Simulation summary

4H-SiC, substitutional vanadium on the Si site complexed with a C vacancy, 4H polytype, charge -2, spin 1/2, on the hexagonal site of C and the quasi-cubic site of Si, about Cs symmetry, nucleus: V with 3 C at 2.12 to 2.26 Å and 3 Si at 2.49 to 2.59 Å, part of the defect and with the most spin by HSE06 -> Voronoi spin population of the atom 1.196 electrons, s-orbital spin population in the atom's PAW sphere 0.010 electrons, atomic p spin population ρp (PAW sphere) 0.010 electrons, integrated d spin density inside the atomic PAW sphere 1.115 electrons
monoclinic HfO2 (P21/c), Sc on Hf's site next to interstitial Cu, charge -1, spin 1/2, about C1 symmetry, nucleus: Sc with 7 O at 2.11 to 2.31 Å and 1 Cu at 2.58 Å, part of the defect, 2.58 Å from the atom with the most spin by HSE06 (remark: this charge is never the stable one) -> Voronoi spin population of the atom 0.005 electrons, integrated d spin density inside the atomic PAW sphere 0.005 electrons